## MoO2Cl2 on the clean (001) surface of tetragonal β-Mo2N-type W2N, non-dissociative adsorption, θ = 0.68 nm⁻²
r2SCAN+rVV10 results
remark: the surface is metastable, as it has a lower form
shortest bond from adsorbate Mo to surface W: 2.86 Å
shortest bond from adsorbate Cl to surface W: 2.45 Å
shortest bond from adsorbate O to surface W: 1.94 Å
largest change in Mo-Cl bond length on adsorption: 0.269 Å
largest change in Mo-O bond length on adsorption: 0.196 Å